rev-vdW-DF2 predicts that the elementary step Co(CH2CHCH2)(CO)3* → Co(CH2CHCH2)(CO)2* + CO* on CoSi(100) with mixed Co/Si termination has a Co-C separation at the saddle point for the dissociating bond of 3.15 Å, an imaginary frequency of the transition state (magnitude, rigid slab) of 44 1/cm, a net Bader charge on the adsorbate in the activated complex of -0.55 e and a zero-point energy correction to the forward activation energy of -0.02 eV.
rev-vdW-DF2//r²SCAN+rVV10 predicts that CF4 adsorbed on Si(111), with one CH3 on each top Si atom (coverage 0.87 per nm², intact) (remark: not checked against measurements) has an adsorption energy, defined as E(adsorbate/surface) − E(surface) − E(free adsorbate) of -0.12 eV.